{"compound": "amorphous indium gallium zinc oxide with an atomic ratio of In:Ga:Zn = 1:4:1", "system": "Ga atom (bonded to 5 O; 3.92 Å from the defect) at an O vacancy holding two H (charge +2; as one H on metal and a hydroxyl; the missing O was bonded to 1 In and 2 Ga; nearest metals Ga at 1.6 Å, Ga at 2.0 Å, In at 2.6 Å, Ga at 3.2 Å and Ga at 3.3 Å)", "method": "HSE06 on r2SCAN geometries", "remark": "such values missed their lab check; a learned potential made the glass", "⁷¹Ga quadrupolar coupling constant C_Q [MHz]": -10.2}
{"compound": "pristine Mo(110)", "system": "reaction Mo(NMe2)4 → C8H23MoN4* + H* (by C-H scission; Mo(NMe2)4 = tetrakis(dimethylamido)molybdenum), at a gas pressure of 10 Pa, in a 1.12 nm² simulation cell", "method": "transition-state theory on optB88-vdW//r2SCAN+rVV10", "remark": "r2SCAN+rVV10 missed its lab check on sticking probabilities; other bonds change too; with estimated vibrations", "log10 of the backward rate constant (s⁻¹) at 250 °C": -3.2, "log10 of the reaction probability at 250 °C": 0.0}
{"compound": "gas-phase reaction AlH2(SMe) → AlH + MeSH", "method": "r2SCAN-D4//PBE0-D3(BJ)", "remark": "not checked against measurements", "reaction enthalpy ΔHr at T = 298 K [kJ/mol]": 246.5}
{"compound": "pristine Cu(111)", "system": "reaction C2H3O2* + H2 → AcOH + H* at a full inhibitor layer of acetic acid (bound by AcOH → C2H3O2* + ½ H2; 6.7 per nm²), supercell area of 1.48 nm²", "method": "r2SCAN+rVV10", "remark": "other bonds change too", "H–O separation at the saddle point for the bond that forms [Å]": 1.45, "H-H distance at the transition state, for a bond that the reaction breaks [Å]": 0.88, "shorter of the two scissile oxygen–copper bond distances at the transition state [Å]": 2.09, "oxygen–copper distance in the transition state for the longer of the two such bonds broken in the reaction [Å]": 3.41, "lower bound for the imaginary normal-mode frequency of the first-order saddle point [cm^-1]": 379, "zero-point energy correction to the transition-state energy relative to the separated reactants [eV]": 0.09}
{"compound": "methylated amorphous SiO2 (a model of SiOCH), with 2.8 Si-CH3 and 1.4 OH per nm²", "system": "reaction O-H* + SiH2I2 → O-SiH2I* + HI at a full inhibitor layer of (dimethylamino)trimethylsilane (bound by SiMe3(NMe2) + H* → SiC3H9* + C2H7N; 0.7 per nm²), 1.45 nm² cell, gas at 10 Pa", "method": "transition-state theory on optB88-vdW//r2SCAN+rVV10", "remark": "not checked against measurements; one patch of a glass that a learned potential made; the slab may have a lower form; with estimated vibrations", "log10 of the net rate per site in s⁻¹ at 250 °C, ignoring competing reactions": -8.2, "log10 of the net rate per site in s⁻¹ at 400 °C, ignoring competing reactions": -6.6, "log10 of the net rate per site in s⁻¹ at 550 °C, ignoring competing reactions": -5.5}
{"compound": "gaseous C12H26Br2N2Si (SMILES CC1C(C)N(C(C)(C)C)[Si](Br)(Br)N1C(C)(C)C)", "system": "from the crystal with space group P21/c, 4 formula units per primitive cell, an ordered model of a disordered crystal", "method": "rev-vdW-DF2", "μ [D]": 3.06, "average length of the Si–Br bonds [Å]": 2.259, "average length of the Si–N bonds [Å]": 1.709}
{"compound": "adsorbed HCl on Si(111):H with every surface Si site bearing one H", "system": "non-dissociative adsorption, θ = 0.87 nm⁻²", "method": "r2SCAN+rVV10", "closest nonbonded H···H contact between adsorbate and surface [Å]": 1.85, "maximum change in Cl–H bond length upon adsorption [Å]": 0.009}
{"compound": "pristine W(110)", "system": "TaCl5 adsorbed, supercell area of 1.13 nm²", "method": "rev-vdW-DF2//r2SCAN+rVV10", "remark": "this method missed its lab check on desorption", "molecular ΔE_ads (negative for binding) [eV]": -4.07}
{"compound": "HCl-mediated Al–Sb bond scission in the AlSb model cluster Al(OH)2(H2O)-SbH2 in water", "system": "1 M pre-complexed etchant, +3 explicit H2O, new metal-ligand bond forms first", "method": "ωB97M-V/C-PCM//B3LYP-D4", "remark": "this method missed its lab check; includes the metal's uptake of water; the metal may hold too few waters", "Gibbs free energy of the product complex relative to the separated reactants at 25 °C [kJ/mol]": -89.1}
{"compound": "[Cu(CN)(H2O)4]⁺ cation in water", "system": "square pyramidal, doublet, ligand bound by 1 C; ligand, in any protonation state: cyanide", "method": "B3LYP-D4/C-PCM with 12 explicit outer waters", "mean length of the bonds between Cu and ligand C [Å]": 1.982, "average Cu–Ow bond distance [Å]": 2.101, "number of hydrogen bonds donated to outer-sphere water molecules": 8, "number of H-bonds accepted from outer-shell waters": 3}
{"compound": "perovskite SrTiO3", "system": "(111) film clamped to the lattice of SrRuO3, space group Cc", "method": "HSE06 on r2SCAN+rVV10 geometries", "remark": "not checked against measurements", "calculated energy band gap [eV]": 3.5}
{"compound": "low-density amorphous InGaZnO4 (5.53 g/cm³)", "system": "O atom (bonded to 1 In, 2 Ga and 1 Zn at 1.90 to 2.31 Å), no defects, quench #2", "method": "r2SCAN with semicore states", "remark": "such values missed their lab check; a learned potential made the glass", "oxygen-17 quadrupolar coupling C_Q [MHz]": 2.72}
{"compound": "O vacancy near the interface of HfO2/SiO2 on Si(001)", "system": "1.1 Å into the amorphous HfO2 from interface 2, the first interface of SiO2 with HfO2, total charge 0, reaction: the O vacancy + H2 → 2 H on its cations", "method": "r2SCAN+rVV10", "remark": "one path at one site in one model; the start was held apart, and is no minimum; the H2 is bound to the site; not checked against measurements", "energy of the final state relative to the initial state [eV]": -2.49}
{"compound": "gas-phase reaction AlH2F → AlH + HF", "method": "r2SCAN-D4//PBE0-D3(BJ)", "remark": "not checked against measurements; the saddle lies below the separated products", "one-step enthalpy of the transition state relative to the reactants at 298 K [kJ/mol]": 318.6}
{"compound": "amorphous Si3N4 with surface densities of 4.3 NH2 and 4.3 NH per nm²", "system": "reaction N-H* + Ru(PhEt)(Et-chd) → N-Ru(Et-chd)(PhEt·H)* (Ru(PhEt)(Et-chd) = (1-ethyl-1,4-cyclohexadiene)(ethylbenzene)ruthenium), at a gas pressure of 10 Pa, in a 1.16 nm² simulation cell", "method": "transition-state theory on rev-vdW-DF2//r2SCAN+rVV10", "remark": "this method missed its lab check on sticking probabilities; a lower path may exist; crowded by its periodic images; its edge-sharing tetrahedra may be unusually reactive; one patch of a glass that a learned potential made; the adsorbed and transition states count from slightly different forms of the surface; the product can fall back, so it assumes a further step that takes 1 s; the reference surface relaxed to a lower form; the slab has a lower form; with estimated vibrations", "log10 of the net rate per site in s⁻¹ at 150 °C, ignoring competing reactions": -19.1, "log10 of the net rate per site in s⁻¹ at 250 °C, ignoring competing reactions": -18.4, "log10 of the net rate per site in s⁻¹ at 350 °C, ignoring competing reactions": -18.0, "log10 of the net rate per site in s⁻¹ at 450 °C, ignoring competing reactions": -17.7}
{"compound": "Os", "space_group": "P63/mmc", "system": "free-standing 0.47 nm thick (10-10) film, 4 atomic layers, both faces Os-terminated and cut 0.79 Å above the next layer", "method": "DFT (r2SCAN)", "DOS at EF [states/(eV atom)]": 1.08}
{"compound": "gas-phase dissociation MeCHO⁺ → HCO + CH3⁺", "system": "parent molecule: acetaldehyde", "method": "ωB97M-V//ωB97X-D3(BJ)", "remark": "not checked against measurements", "dissociation energy at 0 K [eV]": 3.26}
{"compound": "dissociative electron capture by gaseous SiHFI2 to give SiHFI + I⁻", "method": "ωB97M-V//ωB97X-D3(BJ)", "remark": "not checked against measurements", "0 K thermochemical threshold energy [eV]": 0.21}
{"compound": "hydrogen-passivated Si0.5Ge0.5(100)-(2×1) surface with a single H on every dimer atom", "system": "reaction Si-H* + Si2H6 → Si-SiH2(SiH3)* + H2, supercell area of 1.22 nm²", "method": "r2SCAN+rVV10", "remark": "not checked against measurements; one random arrangement of the alloy; other bonds change too", "reaction energy before product desorption, relative to the separated reactants [eV]": -0.33, "reaction energy including product desorption, relative to the separated reactants [eV]": -0.32, "desorption energy E_des of the gas-phase product [eV]": 0.01}
{"compound": "amorphous Al2O3 with 7.2 OH/nm²", "system": "reaction O-H* + MoCl5 → O-MoCl4* + HCl at a full inhibitor layer of acetic acid (bound by AcOH + OH* → C2H3O2* + H2O; 5.4 per nm²), less one molecule per cell,, at a gas pressure of 10 Pa, in a 1.11 nm² simulation cell", "method": "transition-state theory on HSE06-D3(BJ)//r2SCAN+rVV10", "remark": "not checked against measurements; a surface atom is drawn up, over an unknown barrier; from a constrained structure, not a true saddle; one patch of a glass that a learned potential made; the reference layer relaxed to a lower form; the slab has a lower form; the top may be a constrained point on the way into the layer; with estimated vibrations", "Arrhenius Ea of the reaction from the adsorbed state at 400 °C [eV]": 2.52, "log10(k/s⁻¹) from the adsorbed state at 400 °C": -5.7, "log10 of the backward rate constant (s⁻¹) at 400 °C": -1.5, "log10 of the reaction probability at 400 °C": -15.9}
{"compound": "elementary step NiCl2* + SiI3* → NiCl* + SiClI3* on Si-terminated NiSi2(111)", "method": "rev-vdW-DF2", "remark": "this method puts whole depositions too far uphill", "reaction energy with each species adsorbed separately [eV]": 0.34}
{"compound": "ζ-niobium pentoxide", "system": "Mg(Nb)", "method": "hybrid DFT (HSE06)", "remark": "this charge state isn't settled", "minimum Mg–O interatomic distance in charge state -1 [Å]": 1.95, "off-center distance of the Mg dopant, charge state -1 [Å]": 0.20, "minimum Mg–O interatomic distance in charge state -2 [Å]": 2.02, "off-center distance of the Mg dopant, charge state -2 [Å]": 0.18, "minimum Mg–O interatomic distance in charge state -3 [Å]": 1.99, "off-center distance of the Mg dopant, charge state -3 [Å]": 0.12}
{"compound": "Se vacancy with added O near the interface of amorphous HfO2 on monolayer WSe2", "system": "located in the single layer of WSe2, 1.6 Å off interface #1", "method": "HISS", "remark": "one site in one model; one charge is only metastable; the same calculation in HSE06 missed its lab check", "0/-2 transition energy above the valence-band top of single-layer WSe2 [eV]": 2.06}
{"compound": "bare anatase TiO2(101) surface", "system": "etch step *TiCl3 + HCl(g) → *TiCl3-Cl + H (on 1 O) (HCl splitting its H-Cl bond; once the site has reacted with 3 HCl), cell area 1.16 nm²", "method": "r2SCAN+rVV10", "remark": "other bonds change too; the product isn't quite the equation's", "change in zero-point energy from the separated reactants to the product [eV]": 0.15}
{"compound": "amorphous indium gallium zinc oxide with an atomic ratio of In:Ga:Zn = 2:2:1", "system": "Ga atom (bonded to 4 O; 2.57 Å from the defect) at interstitial H (charge +1; as a hydroxyl; nearest metals Ga at 2.3 Å, Ga at 2.5 Å, Ga at 2.6 Å, In at 2.7 Å and In at 3.5 Å)", "method": "HSE06 on r2SCAN geometries", "remark": "such values missed their lab check; a learned potential made the glass; includes a lasting rearrangement of the glass", "⁷¹Ga quadrupolar coupling constant C_Q [MHz]": 18.6}
{"compound": "the aqueous equilibrium [Ca(OH)(H2O)6]⁺ ⇌ [Ca(OH)2(H2O)5] + H⁺", "method": "ωB97M-V/SMD//B3LYP-D4 with 12 explicit outer waters", "remark": "this method missed its lab check; the method's mean absolute error on like measurements is 1.6 log units", "pKa value at 25 °C": 13.4, "standard reaction Gibbs energy at 25 °C [kJ/mol]": 76.5}
{"compound": "gas-phase ion-pair formation e⁻ + SnHEt → SnH⁻ + C2H5⁺ + e⁻", "method": "PBE0-D3(BJ)//ωB97X-D3(BJ)", "remark": "not checked against measurements", "0 K thermochemical threshold energy [eV]": 8.99}
{"compound": "β-gallium oxide", "space_group": "C2/m", "system": "N(i)", "method": "r2SCAN with HSE06 band edges", "remark": "a lower state may be missing; an unsure finite-size correction; a charge may not be stable; the host's gap may be too narrow", "transition level ε(2+/3+) measured from the VBM [eV]": 1.50, "transition level ε(2+/3+) measured down from the CBM [eV]": 2.70}
{"compound": "trisilylamine adsorbed on bare monoclinic HfO2(-111)", "system": "coverage 0.76 per nm², reacted: split into SiH3 (on O) and Si2NH6 (on Hf), 1 Si-N bond opened", "method": "HSE06-D3//r2SCAN+rVV10", "remark": "not checked against measurements; other products may be lower", "reactive adsorption energy relative to the gas-phase molecule (negative = exothermic) [eV]": -2.92}
{"compound": "bare Ru(0001)", "system": "reaction NMe3 → C3H8N* + H* (by C-H scission; NMe3 = trimethylamine), 1.01 nm² cell, gas at 10 Pa", "method": "transition-state theory on r2SCAN+rVV10", "remark": "this method missed its lab check on sticking probabilities; assumes that the H is carried off", "log10 of the net rate per site in s⁻¹ at 150 °C, ignoring competing reactions": 4.5, "log10 of the net rate per site in s⁻¹ at 250 °C, ignoring competing reactions": 4.5, "log10 of the net rate per site in s⁻¹ at 350 °C, ignoring competing reactions": 4.4, "log10 of the net rate per site in s⁻¹ at 450 °C, ignoring competing reactions": 4.4}
{"compound": "bare TiN(100) slab", "system": "reaction Hf(OiPr)4 → C12H27HfO4* + H* (by C-H scission, on the surface's metal atoms; Hf(OiPr)4 = tetraisopropoxohafnium), supercell area of 1.78 nm²", "method": "optB88-vdW//r2SCAN+rVV10", "remark": "r2SCAN+rVV10 missed its lab check on barriers", "reaction barrier from the adsorbed state [eV]": 1.85, "apparent barrier (transition state vs. separated reactants) [eV]": -2.00}
{"compound": "gaseous NHF", "system": "name: fluorohydridonitrogen", "method": "CCSD(T)//ωB97X-D3(BJ)", "remark": "not checked against measurements; spin-contaminated", "VIE [eV]": 12.04}